Simulation summary

Formula	System	Functional	Remark	Result
free pair of neutral tungsten and gold atoms	energetically most favorable electronic state identified	scalar-relativistic r²SCAN	-	energy of the second-lowest electron configuration found relative to the lowest at r = 1.1 Å 0.77 eV; energy of the second-lowest electron configuration found relative to the lowest at r = 1.2 Å 0.55 eV; energy of the second-lowest electron configuration found relative to the lowest at r = 1.3 Å 0.21 eV; energy of the second-lowest electron configuration found relative to the lowest at r = 1.4 Å 0.02 eV; energy of the second-lowest electron configuration found relative to the lowest at r = 1.5 Å 0.07 eV; energy of the second-lowest electron configuration found relative to the lowest at r = 1.6 Å 0.28 eV
hydrolytic cleavage of the indium–phosphorus bond of the InP model compound In(OH)2(H2O)-PH2 facilitated by aqueous NH3	3 additional explicit water molecules, 1 M etchant, hydrolysis	LC-ωPBE-D3(BJ)/SMD//B3LYP-D4	this method missed its lab check; the metal has fewer neighbors than in many solids, so may react far more easily than its film; the metal may hold too few waters; ωB97M-V's barriers on metals are below measured ones	effective activation Gibbs energy at 25 °C (maximum rise above the lowest preceding minimum, reactants and off-path minima included) 96.3 kJ mol⁻¹; log10 of the Eyring rate constant per bond (s⁻¹) at 25 °C and 1 M etchant -4.1
decomposition AlBrI2* → AlI2* + Br* over Al-terminated γ-TiAl(110)	-	rev-vdW-DF2	this method missed its lab check	activation barrier relative to the adsorbed reactant 0.07 eV; Ea,app (from the gas-phase reactant) -2.19 eV
Σ29 (730)[001] symmetric tilt grain boundary in bcc Nb	-	DFT (PBEsol)	the same calculation in r2SCAN missed its lab check; may depend on the cell's size	GB energy 1.342 J/m^2